We ran scalar-relativistic ωB97M-V on a neutral C atom interacting with a neutral O atom in vacuum (zero of energy at infinitely separated atoms, lowest electronic state obtained) (remark: not checked against measurements) and found that its E_int at R = 0.6 Å is 62.96 eV, its E_int at R = 0.7 Å is 23.90 eV, its E_int at R = 0.8 Å is 3.908 eV, its E_int at R = 0.9 Å is -5.805 eV and its E_int at R = 1 Å is -10.00 eV.
We ran scalar-relativistic MP2 on a neutral Li atom interacting with a neutral Te atom in vacuum (zero of energy at infinitely separated atoms, lowest electronic state obtained) (remark: not checked against measurements) and found that its E_int at R = 0.1 Å is 10378.1 eV, its E_int at R = 0.125 Å is 7169.5 eV, its E_int at R = 0.15 Å is 5239.6 eV, its E_int at R = 0.2 Å is 3121.7 eV, its E_int at R = 0.25 Å is 1992.3 eV and its E_int at R = 0.3 Å is 1321.4 eV.
We ran scalar-relativistic CCSD(T) on an isolated pair of neutral Be and Lu atoms (lowest electronic state found, relative to the separate atoms) (remark: not checked against measurements) and found that its E_int at R = 0.15 Å is 8510.0 eV, its E_int at R = 0.2 Å is 4699.0 eV, its E_int at R = 0.25 Å is 2838.2 eV, its E_int at R = 0.3 Å is 1842.1 eV, its E_int at R = 0.35 Å is 1253.3 eV and its E_int at R = 0.4 Å is 876.0 eV.
We ran scalar-relativistic r²SCAN on a neutral Br atom interacting with a neutral Cd atom in vacuum (zero of energy at infinitely separated atoms, lowest electronic state obtained) (remark: not checked against measurements) and found that its E_int at R = 0.7 Å is 826.2 eV, its E_int at R = 0.8 Å is 507.8 eV, its E_int at R = 0.9 Å is 310.3 eV, its E_int at R = 1 Å is 191.3 eV, its E_int at R = 1.1 Å is 120.4 eV and its E_int at R = 1.2 Å is 77.26 eV.
We ran scalar-relativistic ωB97M-V on a neutral S atom interacting with a neutral Cs atom in vacuum (zero of energy at infinitely separated atoms, lowest electronic state obtained) (remark: not checked against measurements) and found that its E_int at R = 0.6 Å is 929.4 eV, its E_int at R = 0.7 Å is 563.0 eV, its E_int at R = 0.8 Å is 361.7 eV, its E_int at R = 0.9 Å is 245.3 eV, its E_int at R = 1 Å is 169.1 eV and its E_int at R = 1.1 Å is 116.9 eV.
We ran scalar-relativistic Hartree-Fock on a neutral Si atom interacting with a neutral Ag atom in vacuum (zero of energy at infinitely separated atoms, lowest electronic state obtained) (remark: not checked against measurements) and found that its E_int at R = 0.5 Å is 1230.9 eV, its E_int at R = 0.6 Å is 706.8 eV, its E_int at R = 0.7 Å is 433.5 eV, its E_int at R = 0.8 Å is 275.4 eV, its E_int at R = 0.9 Å is 169.7 eV and its E_int at R = 1 Å is 103.8 eV.
When a neutral Mg atom interacting with a neutral Ag atom in vacuum (zero of energy at infinitely separated atoms, lowest electronic state obtained) is calculated with scalar-relativistic ωB97M-V (remark: not checked against measurements), the E_int at R = 1.1 Å is 63.08 eV, the E_int at R = 1.2 Å is 40.21 eV, the E_int at R = 1.3 Å is 25.93 eV, the E_int at R = 1.4 Å is 16.89 eV, the E_int at R = 1.5 Å is 11.07 eV and the E_int at R = 1.6 Å is 7.229 eV.
When a neutral Ne atom interacting with a neutral Mg atom in vacuum (zero of energy at infinitely separated atoms, lowest electronic state obtained) is calculated with scalar-relativistic MP2 (remark: not checked against measurements), the E_int at R = 2.4 Å is 0.362 eV, the E_int at R = 2.6 Å is 0.235 eV, the E_int at R = 2.8 Å is 0.147 eV, the E_int at R = 3 Å is 0.089 eV and the E_int at R = 3.25 Å is 0.045 eV.
When an isolated pair of neutral As and Kr atoms (lowest electronic state found, relative to the separate atoms) is calculated with scalar-relativistic LDA (remark: not checked against measurements), the E_int at R = 3.5 Å is -0.054 eV and the E_int at R = 3.75 Å is -0.054 eV.
We ran scalar-relativistic LDA on a neutral Li atom interacting with a neutral K atom in vacuum (zero of energy at infinitely separated atoms, lowest electronic state obtained) (remark: not checked against measurements) and found that its E_int at R = 1.2 Å is 11.62 eV, its E_int at R = 1.3 Å is 7.995 eV, its E_int at R = 1.4 Å is 5.595 eV, its E_int at R = 1.5 Å is 3.999 eV, its E_int at R = 1.6 Å is 2.918 eV and its E_int at R = 1.8 Å is 1.600 eV.
When a neutral Tl atom interacting with a neutral Pb atom in vacuum (zero of energy at infinitely separated atoms, lowest electronic state obtained) is calculated with scalar-relativistic LDA (remark: not checked against measurements), the E_int at R = 1 Å is 423.8 eV and the E_int at R = 1.1 Å is 271.4 eV.
We ran scalar-relativistic CCSD(T) on a neutral Ru atom interacting with a neutral Hg atom in vacuum (zero of energy at infinitely separated atoms, lowest electronic state obtained) (remark: not checked against measurements) and found that its E_int at R = 0.4 Å is 7957.3 eV, its E_int at R = 1 Å is 279.2 eV, its E_int at R = 1.1 Å is 179.0 eV, its E_int at R = 1.2 Å is 117.4 eV, its E_int at R = 1.3 Å is 77.82 eV and its E_int at R = 1.4 Å is 51.77 eV.